{"formula": "trigonal cadmium magnesium zinc oxide (Cd3MgZn2O6)", "sg": "P31m", "xc": "DFT (r2SCAN)", "average volume per atom [Å3/atom]": 13.9}
{"formula": "α-ZrSi", "sg": "Pnma", "case": "-2.4% biaxial strain in the (001) plane, other dimensions held", "xc": "AM05", "electronic density of states near the Fermi level (within about 0.2 eV) [states/eV per atom]": 0.259}
{"formula": "orthorhombic indium silver oxide (InAg3O2)", "sg": "Cmme", "xc": "r²SCAN+D4", "average volume per atom [Å3/atom]": 18.0}
{"formula": "ordered Hf0.5Zr0.5S2", "case": "ultrathin sheet", "xc": "DFT (r2SCAN)", "VBM depth below vacuum [eV]": 6.77}